Computed values

| formula | space group | case | functional | remark | result |
|---|---|---|---|---|---|
| CH₂NCH₂* → CH₂NCH* + H* step on the (001) face of Al/Cu-terminated η2-CuAl, indexed with b < c < a | - | - | harmonic transition-state theory on rev-vdW-DF2 | this method missed its lab check on barriers; only an estimate, as no saddle converged | log10 k_fwd (s⁻¹) at 200 °C 4.1; log10 k_fwd (s⁻¹) at 300 °C 5.7; log10 k_fwd (s⁻¹) at 400 °C 6.8; log10(k_rev/s⁻¹) at 300 °C, per site at unit coverages 9.1 |
| gaseous Ir(SiH3) | - | name: (silyl)iridium | binary-encounter-Bethe (BEB) theory on Hartree-Fock orbitals with an ωB97M-V threshold | not checked against measurements | electron-impact TICS at 10 eV 0.394 Å²; electron-impact TICS at 12 eV 1.28 Å²; electron-impact TICS at 15 eV 3.29 Å² |
| corundum (alumina) | - | interstitial Rh (Rhᵢ), spin-1/2 center with charge +2 and approximate inversion symmetry (C_i) | r2SCAN on HSE06 geometries | - | net spin magnetization summed over all Al sites -0.01 electrons; net spin magnetization summed over all O sites 0.30 electrons; net spin magnetization summed over all Rh sites 0.70 electrons |
| Ru(10-10) with a terrace Cl coverage of 1.1 nm⁻² | - | etch step *RuCl + *Cl → RuCl2(g) (the Ru is an adatom, and takes Cl from the terrace), 0.92 nm² slab cell | RPBE//r2SCAN+rVV10 | not checked against measurements; its electronic state is in doubt; r2SCAN+rVV10's magnetism here may be an artefact; the open-shell product is less sure; the saddle may be that of another motion | overall activation barrier including product desorption (maximum energy increase from any state to a subsequent one) 4.67 eV |
| a-HfF₄ | - | ligand transfer F* + SiHCl(CH3)2 → H* + SiFCl(CH3)2, which hands H to a top Hf atom (originally bonded to 6 F), 1.39 nm² slab cell | transition-state theory on HSE06-D3(BJ)//r2SCAN+rVV10 | r2SCAN+rVV10 missed its lab check on barriers; one site of one small amorphous model; the products lie above the transition state | log10 of the rate per empty site in s⁻¹ for gas-phase reactant at 1 Torr crossing the barrier at 150 °C -6.0; log10 of the rate per empty site in s⁻¹ for gas-phase reactant at 1 Torr crossing the barrier at 250 °C -4.9; log10 of the rate per empty site in s⁻¹ for gas-phase reactant at 1 Torr crossing the barrier at 350 °C -4.2; common logarithm of the elementary-step rate constant in s⁻¹ at 150 °C, referenced to the adsorbed state -2.6; common logarithm of the elementary-step rate constant in s⁻¹ at 250 °C, referenced to the adsorbed state 0.1; common logarithm of the elementary-step rate constant in s⁻¹ at 350 °C, referenced to the adsorbed state 2.0 |
| pristine Mo(110) | - | C atom (bonded to 3 H and Al) of intact adsorbed AlMeCl2, adsorbate coverage of 0.89 per nm² | PBEsol ΔSCF on r2SCAN+rVV10 geometries | its lab check passed, but had no case like this; at best metastable, as a reacted form is lower; a charge-transfer final state, so the main line may lie higher | BE(C 1s) relative to the Fermi edge with single-line experimental calibration 283.42 eV |
| single aluminum adatom at a close-packed step of Rh(100) | - | - | DFT-PBEsol | - | ΔE(terrace → step foot) -0.427 eV |
| pristine β-Ga₂O₃(010) | - | Si atom (in F3Si; bonded to 3 F, and to O of the surface) of reacted SiF4 (split into F3Si (on Ga and O) and F (on Ga)), adsorbate coverage of 0.73 per nm² | r2SCAN on r2SCAN+rVV10 geometries | the surface is metastable, as it has a lower form; other products may be lower | net Bader charge of the silicon atom in the ground state 3.24 e; final-state partial charge on Si from Bader analysis, including the charge of the core hole 3.55 e; number of electrons gained by the adsorbate on core-hole formation from Bader analysis, which overestimates the charge transfer 0.32 |
| Al2O3 on Si(001) | - | Si atom (bonded to 1 H at 1.59 Å and 3 Si at 2.33 to 2.34 Å; bonded to the added H; 8.4 Å into the Si from the other interface) at interstitial H (charge +1; 7.8 Å into the Si from the interface) in a stack | hybrid DFT (HSE06) | one small model of the interface | ground-state intrinsic atomic orbital (IAO) charge on the silicon atom 0.23 e |
| WOCl₄ adsorbed on the silicon-terminated (112) face of tetragonal WSi₂ already covered with 12.1 oxygen atoms per square nanometer | - | slab cell with a surface area of 1.24 nm² | optB88-vdW//rev-vdW-DF2 | the same calculation in rev-vdW-DF2 missed its lab check on clean surfaces; the surface itself rearranges; it may split as it lands; may include a further rebuilding of the surface | adsorbate binding energy (negative = attractive) -1.62 eV |
| gallium arsenide | - | Ga vacancy complexed with a substitutional N impurity at the As site (V(Ga)–N(As)), lowest formation energy configuration for each q | DFT (r2SCAN) | the spin is unsure | relaxation volume for q = -1, E_F at the VBM -31.3 Å^3; relaxation volume ΔV_rel of the -1 charge state, Fermi energy at the conduction band edge -49.0 Å^3; dE_f/dε_∥ ((001) biaxial strain, tension positive, charge state -1, E_F = E_VBM) 162 meV/%; strain sensitivity of the defect formation energy under [110] uniaxial tensile stress, signed minimum over orientations (q = -1, Fermi level at VBM) 29 meV/%; strain coefficient of the formation energy (tension positive) for uniaxial loading along [110] with free lateral relaxation, most positive over orientations, charge -1, Fermi level at E_V 131 meV/% |
| thermal ALD of RuSi on Ru/Si-terminated CsCl-type RuSi(110) from Ru(tmm)(CO)3, then SiH3Cl | - | doses: 10 Pa for 2 s then 100 Pa for 10 s, with 5 s purges, tmm: trimethylenemethane | a mean-field microkinetic model on rev-vdW-DF2 (worse than guessing on published processes) | this model missed its lab check; the model has no sink for the precursor's carbon, so any that stays limits growth; saturation is unsure, as dense layers rebuild the surface; no growth of RuSi, with solid C favoured; that may be false, as this functional puts deposition too far uphill | net areal density of Ru atoms added per cycle at 200 °C 0.00 atoms/nm²; net areal density of Si atoms added per cycle at 200 °C 0.00 atoms/nm² |
| (111)-oriented silicon with hydrogen surface termination outside the reaction site | - | band of the Si-Si stretch of SiH bonded to two Cl and Si (mixed with the symmetric Si-Cl stretch of Cl bonded to Si; motion of the slab's own bonds; one mode per cell) at the reacting site after the step SiH2Cl2(g) → SiHCl2* + H* (at two neighbouring top atoms (bare Si and bare Si)), 1.2 nm² per periodic cell | rev-vdW-DF2 | not checked against measurements; the product may have lower forms; less sure, as it couples to atoms that were held | surface-normal component of the infrared intensity per cell 2.2 km/mol |
| perovskite SrZrO3 with 1 Y for Zr and 1 F for O in 8 formula units | - | lowest arrangement found, stress-free, space group P1, pseudocubic axes a ≤ b ≤ c | PBEsol on r2SCAN+rVV10 geometries | not checked against measurements | avg. F Born effective charge (BEC, aa component) -2.26 e; site-averaged b-axis Born effective charge of fluorine -1.32 e; mean cc component of the Born effective charge tensor of F -1.21 e |
| the aqueous cleavage of the Si-N bond of SiF3-NHSiH3 (a cluster model of silicon nitride) by HF | - | 4 further explicit waters, etchant at 1 mol/L, associative path | PBE0-D3(BJ)/SMD//B3LYP-D4 | this method missed its lab check | ΔG(separated reactants → reactant complex) at 25 °C 27.5 kJ/mol; G_rel of the Si–F bond-forming, H-transfer transition state TS1 (25 °C, zero at separated reactants) 33.3 kJ/mol; Gibbs free energy of the first intermediate (adduct) relative to the separated reactants at 25 °C -4.5 kJ/mol; G(TS2) − G(separated reactants) for H transfer at 25 °C -2.0 kJ/mol; Gibbs free energy of the second intermediate (adduct) relative to the separated reactants at 25 °C -14.9 kJ/mol; TS3 free energy referenced to the free reactants (Si-O bond making, 25 °C) 1.4 kJ/mol |
| bare In0.5Ga0.5As(110) | - | etch step CH3Cl(g) → CH3 (on 1 As) + Cl (on 1 In) (CH3Cl breaking its C-Cl bond), 1.46 nm² cell | transition-state theory on RPBE//r2SCAN+rVV10 | not checked against measurements; the alloy is an ordered stand-in | log10 reaction rate (s⁻¹ per free site, from gas, 1 Torr, 25 °C) -12.0; log10 reaction rate (s⁻¹ per free site, from gas, 1 Torr, 250 °C) -5.9; log10 reaction rate (s⁻¹ per free site, from gas, 1 Torr, 600 °C) -2.5 |
| N₂H₄ adsorbed on Ir(111) precovered with 1.9 hfac per nm² | - | 1.61 nm² cell, hfac: hexafluoroacetylacetonate | rev-vdW-DF2 | - | nearest-neighbour N_ads–Ir_surf distance 2.13 Å; longest nitrogen-hydrogen bond length in the adsorbate 1.04 Å; r(N–N) within the adsorbate 1.48 Å |
| [Cu(NH₂OH)₃(H₂O)₃]2+ in water | - | octahedral, doublet, ligand bound by 1 O on N and 2 amine N, protonated at O on N ×2 and amine N; ligand, in any protonation state: hydroxylamine | ωB97M-V/SMD//B3LYP-D4 with no outer waters | - | orbital energy of the HOMO -10.061 eV; orbital energy of the possibly diffuse LUMO -0.662 eV; continuum solvation energy -896.3 kJ/mol; molecular dipole moment referenced to the center of mass 8.50 D |
| GaN(0001) with 75% OH and 25% H₂O on the top-layer Ga sites | - | Mo atom (in F6Mo; bonded to 6 F, and to O of the surface) of reacted MoF6 (turned into F6MoO (with O from the slab, on Ga)), adsorbate coverage of 0.95 per nm² | r2SCAN ΔSCF on r2SCAN+rVV10 geometries | not checked against measurements; the slab has an unscreened polarization field; the surface is metastable, as it has a lower form; other products may be lower; less sure, as electrons probably drifted into a level that the hole pulls down; less sure for a transition metal in a compound | ΔE_B(Mo 3d5/2) relative to Mo bound to 6 F in MoF₆(g) -4.36 eV; electronic relaxation part of the molybdenum 3d5/2 XPS shift, referenced to Mo attached to 6 F in MoF₆ vapour -1.95 eV |
| sinoite (disilicon dinitride oxide) | - | O antisite on the N site (O(N)), spin state with total moment 0 μB for defect charge -1 and 1 μB for defect charge -2, metastable form of the defect at charge -2 | hybrid DFT (HSE06) | one charge is never the lowest (negative U); one charge would lose its carrier to a band; from an extrapolated curve; such values missed their lab check | structural relaxation energy of the q = -2 state from the atomic positions of the q = -1 state 1.31 eV; Huang–Rhys factor in charge state -2, starting from the geometry of charge state -1 38 |
| Ta-N scission by HCl at an oxidized Ta nitride surface (aqueous, cluster model TaO(OH)₂-NHTaO(OH)₂) | - | via initial addition of the incoming ligand to the metal, 1 M etchant as a preformed complex, 3 added explicit waters | LC-ωPBE-D3(BJ)/SMD//B3LYP-D4 | this method missed its lab check; the metal has fewer neighbors than in many solids, so may react far more easily than its film; the metal may hold too few waters; ωB97M-V's barriers on metals are below measured ones; forms with a further bridge, which can be much lower, were left out | Gibbs free energy of activation ΔG‡ at 25 °C for the greatest climb from the reactants or any previously reached minimum 51.0 kJ/mol; base-10 logarithm of the per-bond Eyring rate in s⁻¹ at 25 °C and a pre-associated etchant concentration of 1 mol L⁻¹ 3.9 |
| amorphous indium zinc oxide with an atomic In:Zn ratio of 2:1 | - | O atom (bonded to 2 In and 2 Zn; 3.58 Å from the defect) at interstitial H (charge +1; as a hydroxyl; nearest metals In at 2.7 Å, In at 2.8 Å, Zn at 2.8 Å, In at 2.9 Å and In at 3.1 Å) | DFT (r2SCAN) | such values missed their lab check; a learned potential made the glass | electric quadrupole coupling constant C_Q of the O-17 nucleus -2.75 MHz; asymmetry parameter of the nuclear quadrupole interaction 0.65 |
| (001)-oriented anatase TiO₂ after surface hydroxylation (4.7 × 10¹⁴ terminal OH groups/cm²) | - | Cl atom (bonded to Si, and to Ti of the surface; one of 2 alike) of intact adsorbed SiHCl3, adsorbate coverage of 0.78 per nm² | r2SCAN ΔSCF on r2SCAN+rVV10 geometries | its lab check passed, but had no case like this; the real surface's full reconstruction is left out | Cl 2p3/2 binding energy (referenced to the vacuum level of the adsorbate-free surface, calibrated to one measured line) 204.60 eV |
| clean GaP(110) surface | - | neutral Al atom on Ga's site, in-plane supercell area 1.25 nm² | ωB97M-V//r2SCAN+rVV10 | r2SCAN+rVV10 missed its lab check | E_seg(6→surface), negative = favourable 0.20 eV; total-energy difference E_2nd layer − E_6th layer -0.05 eV; total-energy difference E_3rd layer − E_6th layer 0.00 eV; segregation energy from the sixth to the fourth atomic layer, negative if favourable 0.00 eV |
| a-InGaZnO₄ | - | Zn atom (bonded to 5 O; 2.29 Å from the defect) at an O vacancy holding one H (charge -1; as H on metal; the missing O was bonded to 1 In and 2 Ga; nearest metals Ga at 1.7 Å, Ga at 1.8 Å, In at 2.4 Å, Zn at 2.8 Å and Zn at 3.2 Å) | DFT (r2SCAN) | not checked against measurements; a learned potential made the glass; metals trap two of the electrons, and in HSE06 such forms are almost never as stable as charge +1; without the cell's charged background, about 0.2 eV higher per unit of positive charge; with the core hole its sign may differ | initial-state chemical shift of the Zn 1s binding energy from its mean in the defect-free film -0.22 eV; ΔE_B(Zn 1s, initial state) with respect to the same site in the defect-free cell -0.06 eV |
| amorphous HfO₂ with 6.7 OH groups/nm² | - | Ta atom (bonded to 5 N, and to O of the surface) of intact adsorbed Ta(NMe2)5, adsorbate coverage of 0.84 per nm² | PBEsol ΔSCF on r2SCAN+rVV10 geometries | not checked against measurements; one small patch, and a learned potential made the glass; a bond of the surface opens; less sure for a transition metal in a compound | Ta 4f7/2 binding energy shift with respect to the Ta atom bonded to 5 N in Ta(NMe2)5 vapour -0.07 eV |
| siloxane-bridged α-quartz SiO₂(0001), bare | - | Cl atom (in Cl3Hf; bonded to Hf; Cl-Hf 2.37 Å) of the adsorbed product of the step HfCl4 → HfCl3* + Cl*, adsorbate coverage of 0.70 per nm² | HSE06 ΔSCF on r2SCAN+rVV10 geometries | its lab check passed, but had no case like this; the product may have lower forms | Cl 2p3/2 binding energy (referenced to the vacuum level of the adsorbate-free surface, calibrated to one measured line) 204.17 eV |
| β-silicon nitride | - | substitutional Hf impurity at the Si site complexed with a substitutional Ge impurity at the Si site (Hf(Si)–Ge(Si)), charge -1, spin 1/2, about C1 symmetry, nucleus: Si with 4 N at 1.65 to 1.75 Å, 3.06 Å from the atom with the most spin | r2SCAN on HSE06 geometries | this charge is never the stable one | Voronoi spin population of the atom 0.015 electrons |
| HfZrO4 | Pc | Fe on Hf's site, polar orthorhombic phase, Hf and Zr in alternate (001) planes, charge +1, spin 5/2, about C1 symmetry, nucleus: Hf with 7 O at 2.02 to 2.29 Å, 4.07 Å from the atom with the most spin | DD-PBE0 on HSE06 geometries | hardly checked against measurements for such a metal; a lower, rearranged state exists; the isotropic part lacks core polarization | isotropic component of the ¹⁷⁷Hf hyperfine tensor -2.65 MHz; dipolar ¹⁷⁷Hf hyperfine coupling constant T (A∥ = a_iso + 2T) 0.06 MHz |
| gaseous W(NH2)3Cl2 | - | - | ωB97M-V//ωB97X-D3(BJ) | - | ground-state spin multiplicity (2S+1) 2 |
| Si₂H₆* → SiH₃SiH₂* + H* on the Ni-terminated (100) surface of δ-Ni₂Si (b < a < c setting) with 2.9 PF₃/nm² preadsorbed | - | slab cell with a surface area of 1.05 nm² | r2SCAN+rVV10//rev-vdW-DF2 | not checked against measurements; the layer rearranges into a higher form than its reference, and a lower one may exist; it may split as it lands | Δ_rE for separately adsorbed species -0.18 eV |
| [Y(C₄H₅O₆)(H₂O)₆]2+ in water | - | dodecahedral, singlet, ligand bound by 1 alcohol OH and 1 carboxyl O, protonated at alcohol O, carboxyl O and coordinated alcohol O; ligand, in any protonation state: L-tartrate | ωB97M-V/SMD//B3LYP-D4 with no outer waters | - | orbital energy of the HOMO -10.734 eV; orbital energy of the possibly diffuse LUMO 0.336 eV; continuum solvation energy -1044.3 kJ/mol; molecular dipole moment referenced to the center of mass 30.72 D |